DFT results

r²SCAN run on amorphous mixed oxide of indium, gallium and zinc in the atomic proportions 10:1:1, 6 Ga atoms, quenched structure 7, no defects (remark: not checked against measurements; a learned potential made the glass) finished: initial-state Ga 1s XPS shift (std. dev. over atoms) = 0.23 eV, lowest initial-state Ga 1s BE shift relative to the site average = -0.38 eV, max. initial-state Ga 1s BE shift (vs. the mean of these Ga atoms) = 0.38 eV